MgVO₃(110) (space group Cmcm), slab thickness = 14.0 Å; HSE; ionisation energy: 5.75 eV
Sr2ZnO2I2, N substituting for O in a sheet, 1 in 8; r²SCAN; ionisation energy: 5.22 eV